Calculated properties

| Crystal | Space group | System | Method | Result | experiment |
|---|---|---|---|---|---|
| Sn2SrRb2S4 | C2/m, #12 | - | MACE-MPA-0 (machine-learned potential) | mean atomic volume 32 Å^3/atom | - |
| Heusler-type trimanganese silicide | - | (001) plane strained biaxially by -0.5% | r2SCAN meta-GGA | D(E) averaged from about 0.2 eV below to about 0.2 eV above E_F 0.583 states/eV per atom; avg. Fermi velocity v_F 2.546 10⁵ m/s; spin polarisation in the vicinity of the Fermi level 58.95 %; maximum local spin moment 2.842 μ_B | unstrained Mn3Si (D0_3, Fm-3m): ordered moment = 0.19 μB (for Mn, 4.2 K, B/D sites) |